Calculated properties

When Y2PTe2Se in P-3m1 is calculated with DFT-r2SCAN, the density of states within about 0.2 eV of the Fermi energy is 1.164 states/eV per atom.

When AlBAs2 in P-3m1 is calculated with PBEsol+D3(BJ), the density of states within about 0.2 eV of the Fermi energy is 0.344 states/eV per atom.

We ran DFT-PBEsol on Ru<sub>2</sub>AsS in Pmm2 and found that its density of states within about 0.2 eV of the Fermi energy is 0.550 states/eV per atom and its Fermi-surface average of v<sub>F</sub> is 3.481 10⁵ m/s.

When Fe<sub>5</sub>Co<sub>4</sub>Ni in P4/mmm is calculated with DFT-PBEsol (remark: doubtful), the density of states within about 0.2 eV of the Fermi energy is 0.969 states/eV per atom.